ordered Cs0.75K0.25I in Cmmm
functional: SOGGA11-X
calculated band gap: 6.04 eV

TaTl2KO4 in Cm
functional: HSE06 hybrid DFT
calculated band gap: 3.85 eV

Al3In2N3P2 in R3m
functional: HSE06 hybrid DFT
calculated band gap: 0.00 eV

AgPd2Mg in P4/mmm
functional: r2SCAN meta-GGA
calculated band gap: 0.00 eV

AlGaIn2P4 in P3m1
functional: PBEsol0
calculated band gap: 2.13 eV
observed: Al0.25Ga0.25In0.5P (alloy, F-43m): band gap 2.25 eV (disordered alloy, at direct-indirect crossover composition)

Y2NiGeO6 in R-3
functional: HSE06 hybrid DFT
calculated band gap: 4.94 eV

MgPt4Ba in F-43m
functional: HSE12s+SOC
calculated band gap: 0.00 eV

GaAl3As3Sb in Cm, -1.5% biaxial strain in the (100) plane, other dimensions held
functional: HSE06 hybrid DFT
calculated band gap: 1.41 eV